Simulation summary

compound  symmetry  system  method  remark  result
gaseous [CuI]2  -  name: copper monoiodide dimer  ωB97M-V//ωB97X-D3(BJ)  -  change in the cation's energy on relaxing from the neutral's geometry -0.20 eV; change in the anion's energy on relaxing from the neutral's geometry (the anion is rearranged) -0.86 eV
a-Si3N4 with 4.3 NH2 sites/nm² and 4.3 NH sites/nm²  -  band of the symmetric N-H stretch of NH2 bonded to Si (3 modes per cell), 1.2 nm² surface cell  DFT-PBEsol  not checked against measurements; one small patch, and a learned potential made the glass; rough, from few k-points  infrared intensity (per cell, summed over both in-plane directions) 18 km/mol
low-density amorphous structure of InGaZnO4 at 4.75 grams per cubic centimetre  -  O atom (neighbours Zn at 1.79 Å (which has 3 O), Ga at 1.87 Å (4 O), In at 2.39 Å (6 O); 3.52 Å from the defect) at an O vacancy (charge +1; the missing O was bonded to 1 In, 1 Ga and 2 Zn; nearest metals Zn at 2.1 Å, Ga at 2.2 Å, In at 2.4 Å, Zn at 2.9 Å and Zn at 2.9 Å)  DFT-r2SCAN  a learned potential made the glass; this form is never the stable one in HSE06  net s spin on the atom (in its PAW sphere) 0.002 electrons; net p spin on the atom (in its PAW sphere) 0.042 electrons
the gas-phase ion-pair formation e⁻ + AcOnBu → CH3CH2CH2CH2O⁻ + CH3CO⁺ + e⁻  -  parent molecule: butyl acetate  PBE0-D3(BJ)//ωB97X-D3(BJ)  not checked against measurements  thermochemical threshold energy at 0 K 9.58 eV
freestanding Hf0.5Zr0.5O2 membrane with (100) faces and 6 cation layers, derived from the monoclinic P21/c polymorph  -  alternating planes of hafnium and zirconium, uptake of 1 NH3 per 27 Å² cell on each face  r²SCAN on r²SCAN+rVV10 geometries  not checked against measurements  surface energy (mean of both faces, relative to the crystal and free NH3 at 0 K) 0.95 J/m2; energy relative to the bulk monoclinic (P21/c) phase and free NH3 at 0 K 270.5 meV per cation; energy change from the bare film (per NH3 taken up, negative if favorable) -1.521 eV
W(CH3)5* dissociation to W(CH3)4* + CH3* on Si-terminated WSi2(112) (tetragonal phase)  -  -  RPBE//rev-vdW-DF2  this method puts whole depositions too far uphill  reaction energy (each species adsorbed separately) -2.34 eV
HfSi2  Cmcm  point defect N(i)  RPBE + defect scattering theory  not checked against measurements  residual resistivity in the dilute limit (averaged over directions) 39.7 μΩ cm per at.%
nitrided SiO2 layer on (110)-oriented Si  -  Si atom (bonded to 3 Si at 2.33 to 2.35 Å; 0.0 Å from the defect's centre; 1.0 Å into the Si from the interface) at a Si dangling bond (backed by three Si, a centre of the Pb family) (charge 0; spin moment 1 μB; 1.0 Å into the Si from the interface) in a stack  DFT-HSE06  one small model of the interface  intrinsic-atomic-orbital (IAO) charge of Si (ground state) -0.08 e
SiN on Al-terminated γ-TiAl(110)  -  -  RPBE//rev-vdW-DF2  the same calculation in rev-vdW-DF2 missed its lab check  formation energy (against NH3(g), SiH4(g) and H2(g)) -0.66 eV
germanium-doped, cation-deficient Al0.67Sc0.33N, hexagonal BN-like polymorph with planarity enforced, 12.5% dopant and 4.17% compensating vacancies on cation sites  -  fully relaxed, single Al24Sc16Ge6N48 SQS  r²SCAN+rVV10  not checked against measurements  lattice constant a 3.438 Å; lattice constant c 4.312 Å
non-crystalline Ga2O3  -  O atom (bonded to 3 Ga; 2.99 Å from the defect) at an O vacancy (charge 0; the missing O was bonded to 3 Ga; nearest metals Ga at 1.3 Å, Ga at 1.7 Å, Ga at 2.4 Å, Ga at 3.3 Å and Ga at 3.7 Å)  LAK on r²SCAN geometries  such values missed their lab check; a learned potential made the glass  quadrupole coupling C_Q of ¹⁷O 4.21 MHz
NF3 adsorbed on Ge(100)-(2×1), with one H on each dimer atom  -  coverage 0.78 per nm², reacted: split into NF2 (on Ge) and F (on Ge), 1 F-N bond opened  r²SCAN+rVV10  not checked against measurements; other products may be lower  reactive adsorption energy from the gas (negative if exothermic) -2.13 eV
In-Ga-Zn oxide (amorphous, 1:2:1 metal atomic ratio)  -  O atom (bonded to 2 Ga and 1 Zn; 2.73 Å from the defect) at an O vacancy holding two H (charge 0; as two H on metals; the missing O was bonded to 1 In, 2 Ga and 1 Zn; nearest metals Zn at 1.9 Å, Ga at 2.0 Å, In at 2.2 Å, Ga at 3.0 Å and Ga at 3.2 Å)  DFT-r2SCAN  not checked against measurements; a learned potential made the glass; includes a lasting rearrangement of the glass; with the core hole its sign may differ  initial-state O 1s binding-energy shift (relative to its element's mean in the defect-free film) 0.07 eV; initial-state O 1s binding-energy shift (relative to the same atom without the defect) -0.02 eV
gaseous Ru(CO)2(tBu-dad)  -  name: dicarbonyl(1,4-di-tert-butyl-1,4-diazabutadiene)ruthenium  ωB97M-V//ωB97X-D3(BJ)  not checked against measurements; a ground state's spin is unsure  adiabatic electron affinity 1.67 eV
Al2Lu  Fd-3m  carbon displaced off-center from the aluminum lattice site  DFT-r2SCAN  not checked against measurements  formation energy relative to that of C's most stable site (extreme Al-rich limit, where a native defect costs no energy) 1.91 eV; formation energy relative to that of C's most stable site (extreme Lu-rich limit, where a native defect costs no energy) 0.75 eV; formation energy relative to that of C's most stable site (chemical potentials midway between their two extremes) 1.33 eV
HfCl4 adsorption complex on OH-covered amorphous Al2O3, with 7.2 OH groups/nm²  -  adsorbed without dissociation, 0.90/nm²  ωB97M-V//r²SCAN+rVV10  not checked against measurements; one small patch, and a learned potential made the glass; the surface is metastable, as it has a lower form; a bond of the surface opens  adsorption energy (negative if bound) -2.84 eV
α-quartz SiO2  P3221  interstitial P, in the growth that favours it most, with chemical potentials relative to the elements of 0 eV for P  r²SCAN with HSE06 band edges  a lower state may be missing; an unsure finite-size correction; not checked against measurements  formation energy with Fermi level at valence band top (charge +3) -3.28 eV; formation energy with Fermi level at valence band top (charge +2) -1.47 eV
hydroxylated monoclinic HfO2(-111), with 2.3 terminal OH and 2.3 bridging OH per nm²  -  N atom (in C12H30HfN3; bonded to 2 C and Hf, and to Hf of the surface; one of 2 alike) of the adsorbed product of the step O-H* + Hf(NEt2)4 → O-Hf(NEt2)3* + HNEt2, coverage 0.76 per nm²  r²SCAN on r²SCAN+rVV10 geometries  the product may have lower forms  Bader charge of N (ground state) -1.28 e; Bader charge of N (with the core hole, counting its charge) -1.20 e; adsorbate's gain of Bader electrons with the core hole (which overstates the charge transfer) 0.21; range of the initial-state N 1s shifts over the like atoms (highest less lowest) 0.13 eV
H-terminated Si(100)-(2×1) (one H per dimer atom)  -  band of the bend of CH bonded to two C and Hf (the 6th highest in wavenumber of 6 such; 3 modes per cell) at the reacting site after the step Si-H* + HfCp(NMe2)3 → Si-Hf(C5H5)(NMe2)2* + HNMe2, 1.2 nm² surface cell  r²SCAN+rVV10  the product may have lower forms  harmonic wavenumber (intensity-weighted mean) 812 cm-1; harmonic wavenumber with D in place of H 629 cm-1
the gas-phase reaction TiCp(OMe)3 + H2 → TiH(OMe)3 + CpH  -  -  CCSD(T)//PBE0-D3(BJ)  not checked against measurements  activation enthalpy at 298 K (one step, from separated reactants) 207.5 kJ/mol
gas-phase cleavage of the Lu⁺–Br bond in LuBr⁺ to give Lu⁺ and Br  -  -  ωB97M-V//ωB97X-D3(BJ)  not checked against measurements; includes a large, rough spin-orbit shift  dissociation energy at 0 K 2.93 eV
ScAl7N8  Cm  point defect Re(Sc), ordered phase of the alloy  DD-RSH-CAM  spin-orbit coupling matters here, and is left out; less sure for a partly filled d or f shell  transition level above valence band (0/-1) 4.76 eV; transition level below conduction band (0/-1) 1.26 eV
GaN  P63mc  wurtzite structure, under a constant hydrostatic pressure of 4 GPa, in tension along [2-1-10], other stresses relaxed, stress and strain counted from the hydrostatic state  DFT-r2SCAN  on a k-mesh that may miss the band edges  calculated band gap (at 25% tensile strain) 1.25 eV; calculated band gap (at 26.2% tensile strain) 1.26 eV
Al adatom on Al/Ta-terminated D022 Al3Ta(112)  -  ideal, unreconstructed surface  PBEsol + transition-state theory with r²SCAN vibrations  the same calculation in r2SCAN missed its lab check on pure metals' adatoms; uses lower magnetic states in which it wasn't relaxed  log10 of the defect's own diffusion coefficient in cm²/s at 300 °C (along [11-1]) -4.0; log10 of the surface mass-transport diffusivity δD in cm³/s at 100 °C (along [11-1], stoichiometric crystal) -20.9; log10 of the surface mass-transport diffusivity δD in cm³/s at 300 °C (along [11-1], stoichiometric crystal) -17.0; log10 of the surface mass-transport diffusivity δD in cm³/s at 400 °C (along [11-1], stoichiometric crystal) -16.0
gaseous CoCp(CO)(SMe2)  -  -  ωB97M(2)//PBE0-D3(BJ)  a ground state's spin is unsure  energy of the triplet relative to the singlet 173.4 kJ/mol
interstitial H near the interface of ZrO2/SiO2 on Si(001)  -  1.0 Å into the Si from interface 1, the upper (001) face of Si against SiO2, bonded to 2 Si at charge +1, bonded to 1 Zr at charge -1, Fermi level at the VBM of Si, against H2 molecules  DFT-r2SCAN  one site in one model; not checked against measurements  formation energy (charge +1) 0.72 eV
H3PO4-assisted hydrolysis of the Si–N bond in the SiCN cluster model Si(NH2)3-N(CH3)2 in aqueous solution  -  3 additional explicit H₂O, etchant at 1 mol L⁻¹, associative reaction path  ωB97M-V/SMD//B3LYP-D4  this method missed its lab check  Gibbs energy of the third intermediate relative to the separated reactants (adduct, 25 °C) -98.4 kJ/mol; Gibbs energy of the fourth transition state relative to the separated reactants (Si-O breaks, 25 °C) -44.2 kJ/mol; Gibbs energy of the fourth intermediate relative to the separated reactants (adduct, 25 °C) -85.6 kJ/mol; Gibbs energy of the fifth transition state relative to the separated reactants (H transfer, 25 °C) -74.5 kJ/mol; Gibbs energy of the fifth intermediate relative to the separated reactants (adduct, 25 °C) -85.6 kJ/mol; Gibbs energy of the sixth transition state relative to the separated reactants (Si-N breaks, 25 °C) -53.1 kJ/mol
Ru(0001)/a-HfO2/Ru(0001)  -  model's only O atom bonded to two Hf and two Ru in the amorphous HfO2 in a stack  PBEsol on r²SCAN geometries  atoms' shifts narrowly missed their lab check; one small model of the interface; the stack has a lower, rebuilt form; the shift's zero is unsure by a few tenths of an eV  initial-state O 1s binding-energy shift (relative to the mean line 3 to 5.5 Å from the metal in the amorphous HfO2) 0.96 eV
tetragonal Hf0.5Zr0.5O2:Ga,Nb (P42/nmc, 12.5% Ga and 12.5% Nb relative to all cations)  -  fully relaxed, single Hf12Zr12Ga4Nb4O64 SQS  DFT-PBEsol  not checked against measurements; the tetragonal cell is distorted, and is tetragonal only on average  calculated band gap (counting any defect levels) 3.10 eV
gas-phase dissociative electron attachment e⁻ + MoCl3(OtBu) → MoCl2(OtBu)⁻ + Cl  -  -  B2GP-PLYP-D3(BJ)//ωB97X-D3(BJ)  not checked against measurements  thermochemical threshold energy at 0 K 1.98 eV
EI fragmentation of gaseous Co(C2H4) to Co⁺ (Co(C2H4) + e⁻ → Co⁺ + C2H4 + 2e⁻)  -  -  r²SCAN-D4//ωB97X-D3(BJ)  not checked against measurements; a ground state's spin is unsure  thermochemical threshold energy at 0 K 9.08 eV
clean Ru(0001) surface  -  reaction HfCl4 → HfCl3* + Cl* at a full inhibitor layer of bis(dimethylamino)dimethylsilane (bound by SiMe2(NMe2)2 → SiC6H17N2* + ½ H2; 1.9 per nm²), less one molecule per cell,, 1.57 nm² surface unit cell, gas-phase pressure of 10 Pa  transition-state theory on optB88-vdW//r²SCAN+rVV10  not checked against measurements; with estimated vibrations  Arrhenius activation energy of the reaction from the adsorbed state (250 °C) 0.31 eV; log10 of the rate constant of the reaction from the adsorbed state in s⁻¹ (250 °C) 10.2; log10 of the reverse rate constant in s⁻¹ (250 °C) 11.7; log10 of the forward rate per site in s⁻¹, ignoring the reverse reaction (250 °C) 4.1